Computed values

Q: What does harmonic transition-state theory on rev-vdW-DF2 give for the reaction Al(C2H5)* + H* → Al* + C2H6* on Al/Co-terminated CoAl(110) (remark: this method missed its lab check on barriers)?
A: The log10(kf/s⁻¹) at 200 °C, per site at unit coverages is -7.2, the log10(kf/s⁻¹) at 300 °C, per site at unit coverages is -3.7, the log10(kf/s⁻¹) at 400 °C, per site at unit coverages is -1.3 and the log10 of the reverse rate constant in s⁻¹ at 300 °C, per site at unit coverages is 3.8.

Q: What does harmonic transition-state theory on optB88-vdW//rev-vdW-DF2 give for the surface reaction HCOOH_ads → HCO_ads + OH_ads on Mo(110) with a Cl precoverage of 5.3 × 10¹⁴ atoms/cm² (A = 1.12 nm²) (remark: the same calculation in rev-vdW-DF2 missed its lab check on clean surfaces' barriers; the layer rearranges into a higher form than its reference, and a lower one may exist)?
A: The log10(k1/s⁻¹), forward step, T = 200 °C is 10.7, the log10(k1/s⁻¹), forward step, T = 300 °C is 11.2, the log10(k1/s⁻¹), forward step, T = 400 °C is 11.5 and the log10 of the reverse rate constant in s⁻¹ at 300 °C, per site at unit coverages is -1.7.

Task: estimate the rev-vdW-DF2 on r²SCAN+rVV10 geometries result for isolated Sn atom on a suspended pristine 1T-ZrS2 monolayer (remark: not checked against measurements; assumes that the spin changes freely).
Answer: out-of-plane migration barrier through the layer from the landing site 3.92 eV

Task: estimate the LDA on r²SCAN+rVV10 geometries result for an unsupported 6-cation-layer slab model of the (11-20) surface of α-Al2O3 (corundum, R-3c) (2 adsorbed HF per face per 36 Å² surface unit cell, indices based on a 4.8 × 4.8 × 13.0 Å unit cell) (remark: not checked against measurements; sensitive to the arrangement of H).
Answer: absolute difference in E_vac between the top and bottom surfaces 0.00 eV

Q: What does PBEsol ΔSCF on r²SCAN+rVV10 geometries give for a C atom (bonded to O and Ru, and to Ti of the surface) of intact adsorbed tricarbonyl(1,3-cyclohexadiene)ruthenium on bare TiN(100) surface (surface concentration Γ = 0.86 nm⁻²) (remark: not checked against measurements)?
A: The core-level C 1s binding-energy shift (relative to C bonded to O and Ru in gaseous Ru(chd)(CO)3, after adding the adsorbate-free surface's work function) is -5.09 eV.

Task: estimate the LDA result for Y-doped ferroelectric HfO2 (Pca21, 6.25% cation substitution, 1.56% of O sites vacant for charge compensation) with dopants filling adjacent (001) cation planes one after another (unstrained Hf30Y2O63 supercell).
Answer: mean strain-clamped static permittivity, electronic plus ionic 21.4, static k value along the long a-axis at fixed strain 19.2, constant-strain static dielectric constant, b-axis component 22.9 and εc at fixed strain (static, polar axis) 22.1

Q: What does r²SCAN with HSE06 band edges give for the point defect Mo_Ti in Pb2ZrTiO6 [R3m, No. 160] (remark: a further charge may be stable)?
A: The highest thermodynamically stable charge state is 2 e and the lowest stable charge state is -1 e.

Q: What does ωB97X-D3(BJ) give for gaseous B(OiPr)2⁺ (singlet, cation of: diisopropoxoboron)?
A: The Hirshfeld charge on B is 0.51 e and the Hirshfeld charge on each isopropoxo ligand is 0.24 e.